* TaCs2Br6(110) surface [Fm-3m], film thickness 15.1 Å: r²SCAN+SOC computed band gap 0.00 eV
* Hf2SrN3 [C2/m], chlorine dopant on a nitrogen site (ClN) (4-fold site), 1 in every 15 substituted: DFT-PBEsol energy of substitution 2.93 eV